- monoclinic Na<sub>2</sub>Dy<sub>2</sub>B<sub>2</sub>TeO<sub>10</sub> (space group P2<sub>1</sub>/c): r2SCAN shifted to the HSE06 gap (remark: 4f levels left out) direct absorption onset at α = 1 μm⁻¹ 5.46 eV, computed E<sub>onset</sub> − E<sub>g</sub> 0.45 eV, direct absorption onset at α = 10 μm⁻¹ 5.89 eV, coefficient of direct absorption for 589 nm light 0.00 per μm, photovoltaic efficiency limit of a 0.5 μm film from direct optical transitions 0.0 %
- triclinic C<sub>8</sub>H<sub>10</sub>CuN<sub>6</sub>S<sub>2</sub> (space group P-1): r2SCAN+rVV10 shifted to the HSE06 gap direct absorption onset at α = 1 μm⁻¹ 3.39 eV, computed E<sub>onset</sub> − E<sub>g</sub> 0.01 eV, direct absorption onset at α = 10 μm⁻¹ 3.66 eV, coefficient of direct absorption for 589 nm light 0.00 per μm, photovoltaic efficiency limit of a 0.5 μm film from direct optical transitions 1.6 %
- monoclinic C<sub>3</sub>H<sub>8</sub>NO<sub>5</sub>P (space group P2<sub>1</sub>/c): r2SCAN+rVV10 shifted to the HSE06 gap direct absorption onset at α = 1 μm⁻¹ 7.23 eV, computed E<sub>onset</sub> − E<sub>g</sub> 0.11 eV, direct absorption onset at α = 10 μm⁻¹ 8.12 eV, coefficient of direct absorption for 589 nm light 0.00 per μm, photovoltaic efficiency limit of a 0.5 μm film from direct optical transitions 0.0 %
- rhombohedral InAsO<sub>3</sub> (space group R3m): r2SCAN shifted to the HSE06 gap direct absorption onset at α = 1 μm⁻¹ 5.29 eV, computed E<sub>onset</sub> − E<sub>g</sub> 1.00 eV, direct absorption onset at α = 10 μm⁻¹ 5.52 eV, coefficient of direct absorption for 589 nm light 0.00 per μm, photovoltaic efficiency limit of a 0.5 μm film from direct optical transitions 0.0 %
- Na2MoO2F4 (space group P21/c): r2SCAN shifted to the HSE06 gap direct absorption onset at α = 1 μm⁻¹ 5.38 eV, computed E<sub>onset</sub> − E<sub>g</sub> 0.12 eV, direct absorption onset at α = 10 μm⁻¹ 6.30 eV, coefficient of direct absorption for 589 nm light 0.00 per μm, photovoltaic efficiency limit of a 0.5 μm film from direct optical transitions 0.0 %
- Sr3Lu2O5Br2 (space group I4/mmm): r2SCAN shifted to the HSE06 gap direct absorption onset at α = 1 μm⁻¹ 5.52 eV, computed E<sub>onset</sub> − E<sub>g</sub> 0.66 eV, direct absorption onset at α = 10 μm⁻¹ 6.22 eV, coefficient of direct absorption for 589 nm light 0.00 per μm, photovoltaic efficiency limit of a 0.5 μm film from direct optical transitions 0.0 %
- C15H9NO3 (space group P-1): r2SCAN+rVV10 shifted to the HSE06 gap direct absorption onset at α = 1 μm⁻¹ 3.30 eV, computed E<sub>onset</sub> − E<sub>g</sub> 0.11 eV, direct absorption onset at α = 10 μm⁻¹ 3.34 eV, coefficient of direct absorption for 589 nm light 0.00 per μm, photovoltaic efficiency limit of a 0.5 μm film from direct optical transitions 2.2 %
- monoclinic NaSr<sub>4</sub>Sb<sub>3</sub>O<sub>12</sub> (space group P2<sub>1</sub>/c): r2SCAN shifted to the HSE06 gap direct absorption onset at α = 1 μm⁻¹ 4.52 eV, computed E<sub>onset</sub> − E<sub>g</sub> 0.44 eV, direct absorption onset at α = 10 μm⁻¹ 5.02 eV, coefficient of direct absorption for 589 nm light 0.00 per μm, photovoltaic efficiency limit of a 0.5 μm film from direct optical transitions 0.0 %
- trigonal ordered Mg<sub>0.5</sub>Zn<sub>0.5</sub>O (space group P3m1): r2SCAN shifted to the HSE06 gap direct absorption onset at α = 1 μm⁻¹ 3.56 eV, computed E<sub>onset</sub> − E<sub>g</sub> 0.02 eV, direct absorption onset at α = 10 μm⁻¹ 4.43 eV, coefficient of direct absorption for 589 nm light 0.00 per μm, photovoltaic efficiency limit of a 0.5 μm film from direct optical transitions 1.0 %
- monoclinic K<sub>2</sub>CeAlSi<sub>4</sub>O<sub>12</sub> (space group C2/c): r2SCAN+U shifted to the HSE06 gap direct absorption onset at α = 1 μm⁻¹ 5.18 eV, computed E<sub>onset</sub> − E<sub>g</sub> 1.61 eV, direct absorption onset at α = 10 μm⁻¹ 8.04 eV, coefficient of direct absorption for 589 nm light 0.00 per μm, photovoltaic efficiency limit of a 0.5 μm film from direct optical transitions 0.1 %
- rhombohedral PdTiF<sub>6</sub> (space group R-3): r2SCAN shifted to the HSE06 gap direct absorption onset at α = 1 μm⁻¹ 4.15 eV, computed E<sub>onset</sub> − E<sub>g</sub> 0.06 eV, direct absorption onset at α = 10 μm⁻¹ 4.26 eV, coefficient of direct absorption for 589 nm light 0.00 per μm, photovoltaic efficiency limit of a 0.5 μm film from direct optical transitions 0.0 %
- tetragonal SrZrN<sub>2</sub> (space group I-42d): r2SCAN shifted to the HSE06 gap direct absorption onset at α = 1 μm⁻¹ 3.67 eV, computed E<sub>onset</sub> − E<sub>g</sub> 0.48 eV, direct absorption onset at α = 10 μm⁻¹ 3.87 eV, coefficient of direct absorption for 589 nm light 0.00 per μm, photovoltaic efficiency limit of a 0.5 μm film from direct optical transitions 0.7 %